With DFT (PBEsol), we obtain for GaAl2N3 (Immm) (at 2 GPa) (remark: without LO-TO splitting) a highest Γ-point phonon frequency of 652 cm⁻¹.
Calculations on CuInSiSe4 (I-4) with DFT (PBEsol) (remark: without LO-TO splitting) yield a highest Γ-point phonon frequency of 411 cm⁻¹.
Calculations on Ba2HgO2Br2 (C2/m) (+2.4% uniaxial strain along [001], other dimensions held) with r2SCAN meta-GGA (remark: without LO-TO splitting) yield a highest Γ-point phonon frequency of 579 cm⁻¹.
Calculations on MgZnSeS (P1) (on the lattice of MgCdSeS) with r2SCAN meta-GGA (remark: without LO-TO splitting) yield a highest Γ-point phonon frequency of 301 cm⁻¹.
Calculations on Na2SrMgBi2 (No. 115) with MACE-MPA-0 (machine-learned potential) (remark: without LO-TO splitting) yield a highest Γ-point phonon frequency of 174 cm⁻¹.
Calculations on SrCaPBr (R3m) with DFT (PBEsol) (remark: without LO-TO splitting) yield a highest Γ-point phonon frequency of 252 cm⁻¹.
Calculations on fluorite-type PtSn2 (-2.4% isotropic strain within the (110) plane) with r2SCAN meta-GGA (remark: without LO-TO splitting) yield a highest Γ-point phonon frequency of 157 cm⁻¹.
With r2SCAN meta-GGA, we obtain for Ca2N2Cl (No. 15) (remark: without LO-TO splitting) a highest Γ-point phonon frequency of 1284 cm⁻¹.
Calculations on Ba3Ti2O7 (No. 42) (-0.75% uniaxial deformation along [010]) with r2SCAN meta-GGA (remark: without LO-TO splitting) yield a highest Γ-point phonon frequency of 630 cm⁻¹.
Calculations on La2Ge2Se (No. 166) (shear strain of +2.25% between the [0001] and [11-20] directions) with DFT (PBEsol) (remark: without LO-TO splitting) yield a highest Γ-point phonon frequency of 204 cm⁻¹.
With PET-OMAD-S (machine-learned potential), we obtain for L12 TiZn3 (remark: without LO-TO splitting) a highest Γ-point phonon frequency of 252 cm⁻¹.
With DFT-LDA, we obtain for MoIr (No. 123) (remark: without LO-TO splitting) a highest Γ-point phonon frequency of 174 cm⁻¹.
Calculations on Sr2GeO4 (No. 139) (+0.5% isotropic strain within the (001) plane) with r2SCAN meta-GGA (remark: without LO-TO splitting) yield a highest Γ-point phonon frequency of 602 cm⁻¹.
Calculations on Zn5S2SeTe2 (R3m) with DFT (PBEsol) (remark: without LO-TO splitting) yield a highest Γ-point phonon frequency of 324 cm⁻¹.
Calculations on Sr2CaAl (No. 99) with HISS (remark: without LO-TO splitting) yield a highest Γ-point phonon frequency of 192 cm⁻¹.
With HSE06 hybrid DFT, we obtain for CrB (No. 62) (remark: without LO-TO splitting) a highest Γ-point phonon frequency of 822 cm⁻¹.
With r2SCAN meta-GGA, we obtain for HfPdAgSn (F-43m) (on the lattice of HfPdAgAl) (remark: without LO-TO splitting) a highest Γ-point phonon frequency of 165 cm⁻¹.
With DFT (PBEsol), we obtain for Ca6ZrSe8 (No. 225) (remark: without LO-TO splitting) a highest Γ-point phonon frequency of 261 cm⁻¹.
With DFT (PBEsol), we obtain for orthorhombic LaGaO3 (Pnma) (+2.4% shear strain between [100] and [010]) (remark: without LO-TO splitting) a highest Γ-point phonon frequency of 684 cm⁻¹.
With PET-OMAD-S (machine-learned potential), we obtain for Ba2IrH5 (No. 107) (remark: without LO-TO splitting) a highest Γ-point phonon frequency of 1871 cm⁻¹.
With HSE06 hybrid DFT, we obtain for Y5AlN6 (No. 65) (lattice fixed to that of Sc5AlN6) (remark: without LO-TO splitting) a highest Γ-point phonon frequency of 757 cm⁻¹.
With DFT (PBEsol), we obtain for CaHfN2 (No. 141) (remark: without LO-TO splitting) a highest Γ-point phonon frequency of 552 cm⁻¹.
With HSE06 hybrid DFT, we obtain for fluorite-type PtAl2 (Fm-3m) (-1.2% uniaxial strain along [001]) (remark: without LO-TO splitting) a highest Γ-point phonon frequency of 307 cm⁻¹.
Calculations on YZr2Al6 (No. 191) with MACE-MPA-0 (machine-learned potential) (remark: without LO-TO splitting) yield a highest Γ-point phonon frequency of 433 cm⁻¹.